First-principles data

orthorhombic In4P3Sb (Amm2) was studied in SCAN+rVV10, where its calculated gap between the highest occupied and lowest unoccupied levels equals 0.103 eV.

Within hybrid DFT (HSE06), a neutral Sb monovacancy (site 6 of 7) in rhombohedral Al6InSb7 (R3m) (42-atom supercell) is found to have a calculated gap between the highest occupied and lowest unoccupied levels of 0.000 eV.

Within hybrid DFT (HSE06), the neutral Ge self-interstitial in trigonal SnGeSeTe (P3m1) (48-atom supercell) is found to have a calculated gap between the highest occupied and lowest unoccupied levels of 0.000 eV.

A neutral H monovacancy (2-fold site) in tetragonal CdBa2H6 (I4/mmm) (36-atom supercell) was studied in hybrid DFT (HSE06), where its calculated gap between the highest occupied and lowest unoccupied levels equals 0.000 eV.

A C dopant on a P site (site 2 of 2) in triclinic Al3NPAs (P1) (site fraction 1/8) was studied in DFT (PBEsol) (remark: doubtful: the cell isn't fully relaxed), where its calculated gap between the highest occupied and lowest unoccupied levels equals 0.000 eV.

Within hybrid DFT (HSE06), Bi substituting for S in Ag2CdSnS4 (I-42m) (1 in 16) is found to have a calculated gap between the highest occupied and lowest unoccupied levels of 0.000 eV.

Within DFT-LDA, SnSi3 (P-4m2) is found to have a calculated gap between the highest occupied and lowest unoccupied levels of 0.000 eV.

A Mn dopant on a Cr site in orthorhombic CrF5 (Pbcm) (site fraction 1/4) was studied in M08-HX, where its calculated gap between the highest occupied and lowest unoccupied levels equals 5.653 eV, its total spin magnetic moment of the cell equals 5 μ_B and its maximum local spin moment equals 2.266 μ_B.

Within r2SCAN+D3(BJ), a Ge dopant on a Ga site (site 2 of 5) in monoclinic Ga5In3P8 (Cm) (site fraction 1/15) is found to have a calculated gap between the highest occupied and lowest unoccupied levels of 0.000 eV.

A Si dopant on a P site in monoclinic FePS (P2_1/c) (25% Si doping) was studied in DFT (r2SCAN), where its calculated gap between the highest occupied and lowest unoccupied levels equals 0.000 eV.

Within hybrid DFT (HSE06), Re substituting for Y in 2H-YCuO2 (P63/mmc) (1 in 8) is found to have a calculated gap between the highest occupied and lowest unoccupied levels of 1.240 eV, a total spin magnetic moment of the cell of 2 μ_B and a maximum local spin moment of 1.135 μ_B.

A neutral Sn antisite on the Ge site (site 1 of 5) in triclinic Sn5Ge5Si6 (P1) (32-atom supercell) was studied in sX-LDA, where its calculated gap between the highest occupied and lowest unoccupied levels equals 0.000 eV.

Within r2SCAN+D3(BJ)+SOC, a Ta dopant on a Ti site in trigonal SnTiSe4 (P-3m1) (site fraction 1/6) is found to have a calculated gap between the highest occupied and lowest unoccupied levels of 0.000 eV.

Within HSE03, a Ni dopant on a Mg site in cubic Mg2Si (Fm-3m) (site fraction 1/16) (remark: doubtful: the moment doesn't fit the electron count, so bands are partly filled on this k-mesh) is found to have a calculated gap between the highest occupied and lowest unoccupied levels of 0.000 eV, a total spin magnetic moment of the cell of 0.750 μ_B and a maximum local spin moment of 0.400 μ_B.

Within DD-PBE0, a neutral B vacancy (site 1 of 5) in Al3B5N5P3 (Cm) (32-atom cell) is found to have a calculated gap between the highest occupied and lowest unoccupied levels of 0.000 eV.

Within DD-RSH-CAM, a neutral I vacancy (site 1 of 3) in Rb2CoI4 (P21/m) (28-atom cell) is found to have a calculated gap between the highest occupied and lowest unoccupied levels of 4.050 eV, a total spin magnetic moment of the cell of 11 μ_B and a maximum local spin moment of 2.782 μ_B.

Within r2SCAN+rVV10, Fe substituting for Mo (site 4 of 4) in Mo2S3Te (Pmm2) (1 in 8) (remark: doubtful: the moment doesn't fit the electron count, so bands are partly filled on this k-mesh) is found to have a calculated gap between the highest occupied and lowest unoccupied levels of 0.000 eV.

A Se dopant on a Sb site in cubic PbHgNaSb (F-43m) (site fraction 1/8) was studied in hybrid DFT (HSE06), where its calculated gap between the highest occupied and lowest unoccupied levels equals 0.000 eV.

Bi substituting for Al in RuAl2 (I4/mmm) (1 in 18) was studied in DFT (r2SCAN), where its calculated gap between the highest occupied and lowest unoccupied levels equals 0.000 eV.

Within vdW-DF, Ge substituting for As (site 2 of 3) in Al7As5Sb2 (Imm2) (20% Ge) is found to have a calculated gap between the highest occupied and lowest unoccupied levels of 0.000 eV.

A neutral Si monovacancy (site 5 of 7) in orthorhombic GeSi13 (Imm2) (70-atom supercell) was studied in DFT (r2SCAN), where its calculated gap between the highest occupied and lowest unoccupied levels equals 0.000 eV.

Within hybrid DFT (HSE06), Pt substituting for V in GdVO4 (I41/amd) (1 in 6) is found to have a calculated gap between the highest occupied and lowest unoccupied levels of 2.027 eV, a total spin magnetic moment of the cell of 43 μ_B and a maximum local spin moment of 6.845 μ_B.

Within hybrid DFT (HSE06), Sr3CoPtO6 (R-3c) is found to have a calculated gap between the highest occupied and lowest unoccupied levels of 3.741 eV and a maximum local spin moment of 2.696 μ_B.

Ti substituting for Y in YLuO3 (R-3) (1 in 6) was studied in DD-r2SCANH, where its calculated gap between the highest occupied and lowest unoccupied levels equals 4.081 eV, its total spin magnetic moment of the cell equals 1 μ_B and its maximum local spin moment equals 0.783 μ_B.

A neutral S monovacancy (site 2 of 2) in rhombohedral Zn5S2SeTe2 (R3m) (40-atom supercell) was studied in DFT (PBEsol), where its calculated gap between the highest occupied and lowest unoccupied levels equals 0.119 eV.

Within SCAN, Bi on a lattice site in cubic Si (Ia-3) (6.25% Bi doping) is found to have a calculated gap between the highest occupied and lowest unoccupied levels of 0.000 eV.

Ga7P2As4Sb (Cm) was studied in optB88-vdW, where its calculated gap between the highest occupied and lowest unoccupied levels equals 0.000 eV.

A Sc dopant on a Ca site (8-fold site) in orthorhombic Ca3C3Cl2 (Cmcm) (site fraction 1/12) was studied in hybrid DFT (HSE06), where its calculated gap between the highest occupied and lowest unoccupied levels equals 0.976 eV, its total spin magnetic moment of the cell equals 1 μ_B and its maximum local spin moment equals 0.337 μ_B.

Within DFT (PBEsol), rhombohedral CoAuO2 (R-3m) is found to have a calculated gap between the highest occupied and lowest unoccupied levels of 0.043 eV.

A Mn dopant on a B site in zinc-blende BAs (site fraction 1/27) was studied in DFT (PBEsol) (remark: doubtful: the moment doesn't fit the electron count, so bands are partly filled on this k-mesh), where its calculated gap between the highest occupied and lowest unoccupied levels equals 0.000 eV.

A Cl dopant on a Se site (site 2 of 3) in monoclinic Hf2Se3Te (Pm) (site fraction 1/12) was studied in DFT-LDA, where its calculated gap between the highest occupied and lowest unoccupied levels equals 0.000 eV.

An As dopant on a Sn site in rhombohedral Sn2ZnCa4 (R-3m) (site fraction 1/8) was studied in hybrid DFT (HSE06) (remark: doubtful: the moment doesn't fit the electron count, so bands are partly filled on this k-mesh), where its calculated gap between the highest occupied and lowest unoccupied levels equals 0.000 eV, its total spin magnetic moment of the cell equals 1.173 μ_B and its maximum local spin moment equals 0.017 μ_B.